First-principles data

SiH2I2 on F-functionalized α-cristobalite SiO2(101) (4.9 F per nm²), coverage 0.61 per nm², intact
functional: r2SCAN+rVV10
shortest nonbonded I···Si distance between adsorbate I and surface Si: 3.98 Å
largest change in I–Si bond distance upon adsorption: 0.011 Å
largest change in Si–H bond distance upon adsorption: -0.001 Å